First-principles data

When the S-decorated V_O near the interface between the (001) face of monoclinic HfO2 and amorphous SiO2 (interface 1, 0.2 Å deep in the monoclinic HfO2) is calculated with HISS (remark: one site in one model; the defect moves or rebonds away from this site; includes a wider rearrangement of the stack; the same calculation in HSE06 missed its lab check), the Fermi level above the monoclinic HfO2 VBM at which charge states +2 and 0 have equal formation energy is 3.05 eV.